{"compound": "La6MnZnN2", "space_group": "I4/mmm", "method": "HSE03", "magnetic moment [Bohr magnetons per atom]": 0.24}